DFT results

compound  symmetry  functional  resistivity at 300 K [μΩ cm]
CoPdAs4  P21/c  DFT (r2SCAN)  74.1
TaNb4C4  I4/m  DFT (r2SCAN)  35.3
La4PtIn12  Im-3m  DFT (r2SCAN)  31.4
Zr5Sb3N  P6_3/mcm  DFT (r2SCAN)  136.4
LaMg3Ga2  C2/m  DFT (r2SCAN)  37.2
ZnTi4N3  P6_3/mmc  DFT (r2SCAN)  67.4
YAgSn  P6_3mc  DFT (PBEsol)  26.6
ZrIn  P4/mmm  DFT (r2SCAN)  14.9
K3In4Bi4  Immm  DFT (PBEsol)  61.4
BaSn2  P6_3/mmc  DFT (r2SCAN)  54.9
Zr3Rh3Ga  Cmcm  DFT (r2SCAN)  64.5
V2BC  Cmcm  DFT (r2SCAN)  32.1
Ca2Pt3Al9  Cmcm  DFT (r2SCAN)  19.7
NbCuSi2  P4/nmm  DFT (PBEsol)  25.5
Ti2Nb3B6  Cmmm  DFT (PBEsol)  11.2
V2SiC  P6_3/mmc  DFT (r2SCAN)  22.2
TaNbC2  R-3m  DFT (PBEsol)  17.3
YHf2N3  P-3m1  DFT (r2SCAN)  15.2
La4GaTe3  P2/c  DFT (r2SCAN)  48.8